First-principles data

gaseous SeOBr, name: bromooxoselenium / PBE0-D3(BJ)//ωB97X-D3(BJ) (remark: not checked against measurements; a ground state's spin is unsure) / EA_ad: 2.16 eV / anion VDE: 3.88 eV
gaseous VO2, name: vanadium dioxide / r2SCAN-D4//ωB97X-D3(BJ) (remark: not checked against measurements) / EA_ad: 1.99 eV
gaseous InMe2(py), name: dimethyl(pyridine)indium / ωB97M-V//ωB97X-D3(BJ) (remark: not checked against measurements) / adiabatic EA with the anion optimized to a complex of weakly interacting fragments: 0.93 eV
gaseous SiH2CH2 / ωB97M-V//ωB97X-D3(BJ) (remark: not checked against measurements) / EA_ad: 0.11 eV
gaseous IrCl, name: iridium monochloride / B2GP-PLYP-D3(BJ)//ωB97X-D3(BJ) (remark: not checked against measurements; includes a large, rough spin-orbit shift; a ground state's spin is unsure) / EA_ad: 1.87 eV / anion VDE: 2.09 eV
gaseous i-C3F7CN, name: heptafluoroisobutyronitrile / B2GP-PLYP-D3(BJ)//ωB97X-D3(BJ) (remark: not checked against measurements) / adiabatic electron affinity (AEA) with a strongly stretched anion geometry: 1.25 eV / anion vertical detachment energy (anion greatly stretched): 3.76 eV
gaseous BH2, name: boron dihydride / B2GP-PLYP-D3(BJ)//ωB97X-D3(BJ) (remark: not checked against measurements; a ground state's spin is unsure) / EA_ad: 0.14 eV / anion VDE: 0.13 eV
gaseous N2F2, name: difluorodiazene / ωB97M-V//ωB97X-D3(BJ) (remark: not checked against measurements) / adiabatic EA with the anion optimized to a complex of weakly interacting fragments: 3.02 eV / anion VDE (anion is a weakly bound complex of fragments): 4.21 eV
gaseous Al(OMe)3, name: trimethoxoaluminium / PBE0-D3(BJ)//ωB97X-D3(BJ) (remark: not checked against measurements; the ion is at best metastable) / EA_ad: 0.22 eV / anion VDE: 1.29 eV
gaseous ScClI, name: chloroiodoscandium / ωB97M-V//ωB97X-D3(BJ) (remark: not checked against measurements) / EA_ad: 1.63 eV
gaseous GaCl2(NHtBu), name: (tert-butylamido)dichlorogallium / ωB97M-V//ωB97X-D3(BJ) (remark: not checked against measurements) / EA_ad: 1.17 eV / anion VDE: 2.65 eV
gaseous OiPr, name: isopropoxyl radical / r2SCAN-D4//ωB97X-D3(BJ) (remark: this method's mean absolute error is over its lab check's limit) / EA_ad: 1.67 eV
gaseous SeOCl, name: chlorooxoselenium / r2SCAN-D4//ωB97X-D3(BJ) (remark: this method's mean absolute error is over its lab check's limit; a ground state's spin is unsure) / EA_ad: 2.08 eV
gaseous MoO, name: molybdenum monoxide / ωB97M-V//ωB97X-D3(BJ) (remark: not checked against measurements; a ground state's spin is unsure) / EA_ad: 1.18 eV / anion VDE: 1.19 eV
gaseous CCl3O, name: trichloromethoxy radical / B2GP-PLYP-D3(BJ)//ωB97X-D3(BJ) / EA_ad: 4.91 eV
gaseous GaMe(NC4H8), name: methyl(pyrrolidino)gallium / ωB97M-V//ωB97X-D3(BJ) (remark: not checked against measurements) / EA_ad: 1.32 eV
gaseous SiMe3I, name: iodotrimethylsilane / CCSD(T)//ωB97X-D3(BJ) (remark: not checked against measurements; the ion is at best metastable; a dipole-bound anion wouldn't show in this basis) / adiabatic EA with the anion optimized to a complex of weakly interacting fragments: -0.16 eV
gaseous TeHMe, name: hydrido(methyl)tellurium / PBE0-D3(BJ)//ωB97X-D3(BJ) (remark: not checked against measurements; the ion is at best metastable) / adiabatic EA with the anion optimized to a complex of weakly interacting fragments: -0.10 eV / anion VDE (anion is a weakly bound complex of fragments): 2.08 eV
gaseous CF3CF=CH2, name: 2,3,3,3-tetrafluoropropene / ωB97M-V//ωB97X-D3(BJ) (remark: the ion is at best metastable) / EA_ad: -0.40 eV
gaseous TaCl3(OEt), name: trichloro(ethoxo)tantalum / ωB97M-V//ωB97X-D3(BJ) (remark: not checked against measurements; spin-contaminated) / EA_ad: 1.62 eV / anion VDE: 2.46 eV
gaseous Si(NC4H8), name: (pyrrolidino)silicon / PBE0-D3(BJ)//ωB97X-D3(BJ) (remark: not checked against measurements; a ground state's spin is unsure) / EA_ad: 0.27 eV / anion VDE: 0.50 eV
gaseous Si(NHMe), name: (methylamido)silicon / B2GP-PLYP-D3(BJ)//ωB97X-D3(BJ) (remark: not checked against measurements; a ground state's spin is unsure; the ion is at best metastable) / EA_ad: -0.02 eV / anion VDE: 0.22 eV